First-principles data

Within rSCAN, Al4BN4Sb in R3m (remark: doubtful: it includes the strain energy of another functional's geometry) is found to have a formation enthalpy of -0.94 eV/atom.
Hf3GeO in Cmcm was studied in r2SCAN, where its formation enthalpy equals -1.50 eV/atom.
ordered Ge0.25Si0.75 in Pmmn was studied in rev-vdW-DF2 (remark: doubtful: it includes the strain energy of another functional's geometry), where its formation enthalpy equals 0.02 eV/atom.
Within MACE-MPA-0 (machine-learned potential), Sc8Si in I4/mmm is found to have a formation enthalpy of -0.11 eV/atom.
Within SevenNet-l3i5 (machine-learned potential), MnLaMg2Ba in P4/mmm is found to have a formation enthalpy of 0.21 eV/atom.
6H-barium ruthenium trioxide in P6_3/mmc was studied in r2SCAN, where its formation enthalpy equals -2.05 eV/atom.
V2NbWC3 in R3m was studied in r²SCAN+SOC (remark: doubtful: it includes the strain energy of another functional's geometry), where its formation enthalpy equals -0.44 eV/atom.
Within PBEsol, GaIr2Fe4Ge in P-4m2 is found to have a formation enthalpy of -0.17 eV/atom.